Calculated properties

formula	symmetry	case	theory	remark	result
(001) orthorhombic RhPt3In surface	Cmcm	7.9 Å film	r2SCAN+D3(BJ)-ATM	-	γ_surf 2.07 J/m^2
FeCo5	-	(010) film, about 10 Å thick, with Pt for the outermost Co	HSE06	-	DOS within ~0.2 eV of EF 0.325 states/eV per atom; electron spin polarization in an energy window around EF -24.42 %; maximum spin magnetic moment on a single atom 3.378 Bohr magnetons
TaMoTe4	-	antimony on the tellurium site (site 2 of 4) in a sheet, 1 in 24	PBEsol	-	work function Φ 4.84 eV
orthorhombic Ga4N3As	Pmn21	neutral gallium vacancy (site 2 of 4), 32-atom cell	r2SCAN+SOC	-	DOS within ~0.4 eV of EF 0.233 states/eV per atom
VCrIr6	P-6m2	neutral Ir vacancy (site 1 of 2), 24-atom cell, from the pure elements	r2SCAN	-	E_form 2.71 eV
tetragonal Sc2HfIr9	P4/mmm	neutral antisite iridium on the scandium sublattice, 24-atom cell, from the pure elements	r2SCAN	-	E_form 2.25 eV
tetragonal ordered Ta0.125Nb0.875	I4/mmm	neutral niobium vacancy (site 3 of 3), 32-atom cell	r2SCAN+SOC	-	DOS within ~0.4 eV of EF 1.325 states/eV per atom
orthorhombic HfNb2IrO8	Cmmm	-	r2SCAN	-	ΔHf -2.61 eV per atom
(11-20) trigonal Ca2SnTe3 surface	P-3m1	4.5 Å film	HSE06	-	calculated energy band gap 2.74 eV
monoclinic Y2ZnMnO6	C2/m	neutral oxygen interstitial, 40-atom cell	HSE06	-	calculated widest gap in the density of states around EF 2.174 eV; calculated energy separation between the highest filled and lowest empty states 2.174 eV; cell spin magnetic moment 14 Bohr magnetons; maximum spin magnetic moment on a single atom 2.725 Bohr magnetons
(001) monoclinic RbHgSbSe3 surface	P21/c	4.2 Å film	PBEsol+D3	-	electron affinity 3.35 eV
orthorhombic ordered Sc0.875Al0.125N	Pmmm	carbon on the nitrogen site (site 1 of 4), 1 in 16	MACE-MPA-0 (machine-learned potential)	-	ΔE_sub 3.31 eV
(100) monoclinic RuPS surface	P21/c	10.7 Å film	HISS+SOC	-	calculated energy band gap 1.13 eV
CrRh8	I4/mmm	-	r2SCAN	-	cell volume per atom 13.5 Å³/atom
(001) orthorhombic FeCo5Ga6 surface	Immm	6.0 Å film	PBEsol	doubtful	electron spin polarization in an energy window around EF -47.93 %
(100) tetragonal Cs2AuBr7 surface	I4/mmm	11.9 Å film	HSE06	-	calculated energy band gap 2.08 eV